DFT results

- beta′-MoO3 in P21/c, no. 14, substitutional lanthanum on the molybdenum site (La_Mo) (site 2 of 2), 1 out of 8: WC (remark: doubtful: it includes the strain energy of another functional's geometry) substitution energy E_sub 2.98 eV
- Pt2 S2 Se4 Sn1 in C2/m, no. 12, neutral tin-on-platinum antisite defect (Sn_Pt), supercell size: 27 atoms, reference: pure elements: vdW-DF-cx (remark: doubtful: it includes the strain energy of another functional's geometry) defect formation enthalpy ΔHf -0.17 eV